Calculated properties

Nb4VS4 (I4/m), (120) surface
functional: r2SCAN meta-GGA
remark: perhaps lowered by a distortion
surface formation energy: 0.93 J/m²

Ta4Co3Au2 (#139), (001) surface
functional: r2SCAN meta-GGA
surface formation energy: 1.97 J/m²

Na2ZrCl6 (sodium hexachlorozirconate) (#136), (101) surface
functional: r2SCAN+rVV10
surface formation energy: 0.23 J/m²

Mn13Si2I24 (#147), (01-11) surface
functional: r2SCAN+U+rVV10
remark: perhaps lowered by a distortion
surface formation energy: 0.20 J/m²

Ir4Cu2Ga9 (#157), (10-10) surface
functional: r2SCAN meta-GGA
surface formation energy: 1.28 J/m²

Li2Pb3Cl8 (#12), (111) surface
functional: r2SCAN meta-GGA
surface formation energy: 0.16 J/m²

Ba3SnS5 (#130), (100) surface
functional: r2SCAN meta-GGA
surface formation energy: 0.43 J/m²

CoIr (P-3m1), (0001) surface
functional: r2SCAN meta-GGA
surface formation energy: 1.74 J/m²

Rb5Sc4O8 (#65), (010) surface
functional: r2SCAN+rVV10
surface formation energy: 0.07 J/m²

Y2Hf2N3 (C2/m), (20-1) surface
functional: r2SCAN meta-GGA
surface formation energy: 1.91 J/m²

ZnBe(CN2)2 (#122), (110) surface
functional: r2SCAN meta-GGA
surface formation energy: 0.54 J/m²

BeAl2Ge2O8 (#142), (211) surface
functional: r2SCAN meta-GGA
surface formation energy: 1.69 J/m²